DFT results

With DFT (LDA), we obtain for the (11-20) surface of hexagonal RuPt intermetallic (space group P-6m2, hexagonal) (film thickness 4.1 Å) an electron work function of 5.40 eV.